Calculated properties

CsY<sub>3</sub>In<sub>2</sub>Se<sub>6</sub> in P-1, No. 2 / r2SCAN+rVV10 / binding energy of a hydrogen-like acceptor: 79.6 meV / orbital radius of a hydrogen-like acceptor: 6.7 Å / static permittivity that screens a point charge: 13.7
alpha-ZnC<sub>2</sub>O<sub>4</sub>·2H<sub>2</sub>O / derived from HSE06, and from the study of self-trapping (r2SCAN+rVV10, with the carrier's self-interaction removed), with any spin-orbit correction / calculated band gap, with any spin-orbit shift, less the depth of the self-trapped hole's level: 1.98 eV
Y<sub>11</sub>ThTa<sub>3</sub>TcO<sub>28</sub> in P2, No. 3 / r²SCAN / largest atomic moment: 1.74 μB / lead of parallel spins over the best other order: -2 meV per magnetic atom
Ca<sub>3</sub>Lu<sub>2</sub>Ge<sub>5</sub> in Pnma, No. 62, (310)-oriented surface / r²SCAN / work function: 3.44 eV
SnTa2O6 in C2/c / G0W0 with spin-orbit coupling / calculated band gap: 3.71 eV
Cs<sub>2</sub>BaSiO<sub>4</sub> in C2/m, No. 12 / r²SCAN / volume: 20.7 Å³/atom
BaLaCu<sub>4</sub> in P6/mmm, No. 191, (20-23)-oriented surface / r²SCAN / surface energy: 0.86 J/m2
AuInSe2 in R-3m, (01-12) surface, slab: large / RPBE (remark: relaxed again to a volume 9% larger than its try's) / adsorption energy of H by RPBE: 0.61 eV / adsorption energy of OOH by RPBE: 4.53 eV / adsorption energy of H less that of OOH by RPBE: -3.92 eV
YNi<sub>3</sub>P<sub>3</sub> in I4/mmm, No. 139 / PBEsol / shear modulus: 62 GPa / Young's modulus: 162 GPa
KTh<sub>2</sub>N<sub>3</sub> in P-3m1, No. 164 / r²SCAN / calculated band gap: 1.87 eV
Sr<sub>3</sub>Al<sub>2</sub>O<sub>6</sub> in I4/mmm, No. 139 / r2SCAN, averaged at 300 K, over all directions / mean hole mass: 1.15 mₑ
Li<sub>2</sub>TbYTe<sub>4</sub> in Cm, No. 8 / r2SCAN+rVV10 (remark: 4f levels left out) / calculated band gap: 0.98 eV